First-principles data

| Compound | Space group | Theory | Result | experiment |
|---|---|---|---|---|
| BaAgMgCl₆ | C2 | r²SCAN+rVV10 shifted to the HSE06 gap | refractive index at 589 nm (at 36° from a) 1.62; refractive index at 589 nm (at 41° from c) 1.95; refractive index at 589 nm (along b) 2.17 | - |
| LiTaTe3O12 | P1 | r²SCAN shifted to the HSE06 gap | refractive index at 589 nm (at 32° from a) 2.08; refractive index at 589 nm (at 43° from c) 2.09; refractive index at 589 nm (at 41° from b) 2.11 | - |
| coccinite (HgI₂) | - | r²SCAN+rVV10 shifted to the HSE06 gap | refractive index at 589 nm (across c) 2.66; refractive index at 589 nm (along c) 2.63 | refractive index = 2.748 (single crystal, at 589 nm, in the basal plane, 298 K), refractive index = 2.455 (at 589 nm, along c, red form) |
| Y₂InO₄Br | Cmcm | r²SCAN shifted to the HSE06 gap | refractive index at 589 nm (along a) 1.98; refractive index at 589 nm (along b) 1.98; refractive index at 589 nm (along c) 1.97 | - |